MACE-MPA-0 (machine-learned potential) predicts that Nb3VC2 in P3m1 (+1.5% shear strain between [1-100] and [11-20]) has an energy relative to the unstrained cell of 1.117 meV/atom and a shear stress of 1.790 GPa.